* tetragonal manganese dioxide in P4₂nm, no. 102: PBE (remark: doubtful) m_h* (harmonic average over directions) 2.110 m0
* hexagonal AsCl₂CsSr₂ in P6̄m2, no. 187, +1.5% shear deformation between [0001] and [11̄00]: HSE06@PBE calculated minimum direct band gap 1.171 eV
* orthorhombic O₅TiW in Pmc2₁, no. 26: WC electron effective mass m* 0.94 m0
* rock-salt tantalum carbide in Fm3̄m, no. 225, biaxial ε_∥ = +1.5%, (110) plane: PBE calculated band gap 0.00 eV
* rhombohedral Pb₄Se₇Sn₃ in R3̄m, no. 166, ordered, space group R3̄m, 14% unlike pairs: r2SCAN (remark: doubtful: it includes the strain energy of another functional's geometry) enthalpy of formation -0.56 eV per atom
* orthorhombic Co₂CsF₇ in Cmmm, no. 65: PBE+U a-axis lattice constant 6.443 Å, b lattice parameter 13.63 Å, c-axis lattice parameter 3.931 Å
* orthorhombic lithium orthovanadate in Pmn2₁, no. 31, under an applied pressure of 3 GPa: PBEsol distance from vanadium to the furthest atom in its first coordination sphere 1.716 Å, volumetric change -4.023 %
* rhombohedral CrO₃V in R32, no. 155, biaxial ε_∥ = +2%, (0001) plane: MACE-MPA-0 (machine-learned potential) strain energy per atom 8.300 meV per atom, mean biaxial stress (tension positive) 6.323 GPa
* tetragonal O₆PbSnTi₂ in P4/mmm, no. 123: r2SCAN m_h* (harmonic average over directions) 0.429 m0
* rhombohedral Au₄Ge₃ in R3̄m, no. 166: LDA density of electronic states g(E) within roughly 0.2 eV on either side of the Fermi level 0.328 states/eV per atom
* monoclinic ordered Ta₀.₅Nb₀.₅VO₅ in Pm, no. 6, biaxial ε_∥ = +0.5%, (100) plane: PET-OMat-S (machine-learned potential) atomic volume 16.8 Å3/atom
* orthorhombic Ag₃Cu₃Sn₂ in Pmm2, no. 25: PBEsol distance from silver to the furthest atom in its first coordination sphere 3.014 Å